Compound  Space group  Case  Method  Remark  ΔE relative to the Amm2 configuration [meV/atom]
BaSrZr2O6  Fm-3m  -  r²SCAN+rVV10  doubtful: it includes the strain energy of another functional's geometry  2.655
ScNb2VB4  P1  -  revPBE  doubtful: it includes the strain energy of another functional's geometry  -17.28
MoWS3O  No. 1  -  CHGNet 0.3.0 (machine-learned potential)  doubtful: the cells may differ in a second way, such as a distortion that only some of them made, so their differences needn't come from the stated change  -23.20
ordered Ta0.5Nb0.5B  No. 9  -  rSCAN  doubtful: it includes the strain energy of another functional's geometry  0.355
Ti2LaKO6  No. 123  -  WC  doubtful: it includes the strain energy of another functional's geometry  17.89
HfZrS3O  Pm  -  PW91  doubtful: it includes the strain energy of another functional's geometry  -10.52
ordered Hf0.25Zr0.75O2  No. 15  -  PBEsol  doubtful: it includes the strain energy of another functional's geometry  0.047
PbSi3C4  No. 38  Imm2 site ordering  PBE+D3  doubtful: it includes the strain energy of another functional's geometry  -0.005
ordered Zr1.5Ti0.5N  No. 74  Imm2 site ordering  WC  doubtful: it includes the strain energy of another functional's geometry  6.728
Ni5PtFeMn  No. 71  -  LDA  doubtful: it includes the strain energy of another functional's geometry  0.315